Q: What does SevenNet-l3i5 (machine-learned potential) give for ScInO3 (R3c)?
A: The elastic constant C44 is 66.21 GPa, the Poisson's ratio (Voigt–Reuss–Hill average) is 0.322, the polycrystalline P-wave velocity is 6.706 km/s, the transverse elastic wave velocity in the polycrystal is 3.433 km/s and the θD^el is 492.0 K.

Q: What does PET-OMat-S (machine-learned potential) give for ZrMoN2 (P-3m1)?
A: The elastic constant C44 is 184.7 GPa.

Q: What does PET-OMat-S (machine-learned potential) give for HgMnSSe (R3m)?
A: The elastic constant C44 is 1.24 GPa and the Poisson's ratio (Voigt–Reuss–Hill average) is 0.308.

Task: estimate the PBE+D3(BJ) result for InGa3Te4 (P3m1) (on the lattice of InGa3Se4) (remark: doubtful).
Answer: elastic constant C44 25.15 GPa and Poisson's ratio (Voigt–Reuss–Hill average) 0.321

Task: estimate the PET-OMat-S (machine-learned potential) result for gold yttrium telluride (AuYTe2) (P3m1) (remark: doubtful: it relaxed to a cell whose proportions differ from the given one's by over 8%).
Answer: elastic constant C44 2.96 GPa, Poisson's ratio (Voigt–Reuss–Hill average) 0.335, polycrystalline P-wave velocity 1.996 km/s, transverse elastic wave velocity in the polycrystal 0.994 km/s and θD^el 101.3 K

Q: What does SevenNet-l3i5 (machine-learned potential) give for Co2PtNi2 intermetallic (R3m)?
A: The elastic constant C44 is 66.61 GPa.

Task: estimate the vdW-DF-cx result for PbTiO2Se (P4/mmm) (remark: doubtful).
Answer: elastic constant C44 26.48 GPa, Poisson's ratio (Voigt–Reuss–Hill average) 0.285, polycrystalline P-wave velocity 5.105 km/s, transverse elastic wave velocity in the polycrystal 2.799 km/s and θD^el 365.8 K

Task: estimate the PET-OMAD-S (machine-learned potential) result for lead tin sulfide (PbSn4S5) (I4/mmm).
Answer: elastic constant C44 11.23 GPa, Poisson's ratio (Voigt–Reuss–Hill average) 0.315, polycrystalline P-wave velocity 4.001 km/s, transverse elastic wave velocity in the polycrystal 2.079 km/s and θD^el 240.0 K

Task: estimate the PET-OMAD-S (machine-learned potential) result for barium indium tantalate (Ba2InTaO6) (P4/mmm).
Answer: elastic constant C44 71.43 GPa

Task: estimate the Stillinger-Weber (force field) result for Cd2ZnTe3 (I-4m2).
Answer: elastic constant C44 21.75 GPa, Poisson's ratio (Voigt–Reuss–Hill average) 0.311, polycrystalline P-wave velocity 3.525 km/s, transverse elastic wave velocity in the polycrystal 1.844 km/s and θD^el 193.5 K

Q: What does PET-OMAD-S (machine-learned potential) give for SrHfSb2Te2 (P4mm)?
A: The elastic constant C44 is 23.05 GPa, the Poisson's ratio (Voigt–Reuss–Hill average) is 0.286, the polycrystalline P-wave velocity is 3.271 km/s, the transverse elastic wave velocity in the polycrystal is 1.790 km/s and the θD^el is 196.8 K.

Q: What does DFT (r2SCAN) give for B1 indium monoselenide?
A: The elastic constant C44 is 16.17 GPa.